First-principles data

ordered NbAs0.5P0.5 (space group Imm2, #44), biaxial ε∥ = -1%, (100) plane by PBEsol => largest As–ligand distance in the first coordination shell 2.587 Å, out-of-plane strain ε⊥ for the (100) orientation 0.865 %